Calculated properties

When the gas-phase ion-pair formation e⁻ + Co(CO)2(NO) → Co(CO)2⁺ + NO⁻ + e⁻ is calculated with ωB97M-V//ωB97X-D3(BJ) (remark: not checked against measurements; unsure, as CCSD(T) disagrees; spin-contaminated), the 0 K thermochemical threshold energy is 8.05 eV.